Computed values

| compound | symmetry | case | functional | remark | formation energy E$_f$ [eV] |
|---|---|---|---|---|---|
| AgMnInTe$_3$ | P1, No. 1 | neutral vacant Ag site (Va$_{Ag}$), 36-atom cell, from the pure elements | LDA | doubtful: it includes the strain energy of another functional's geometry | 0.89 |